First-principles data

Q: What does rev-vdW-DF2 give for SnSTe (space group P-6m2)?
A: The volume is 26.1 Å³ per atom.

Task: estimate the DFT (PBEsol) result for Rh2TaB4 (space group Immm) (in the unit cell of TaCo2B4).
Answer: density of states within about 0.2 eV of the Fermi level 0.182 states/eV per atom, shear modulus (Hill average) 252.8 GPa, Young's modulus (Hill average) 653.2 GPa, Poisson's ratio (Hill average) 0.292, longitudinal speed of sound in a polycrystal 8.357 km/s and transverse speed of sound in a polycrystal 4.530 km/s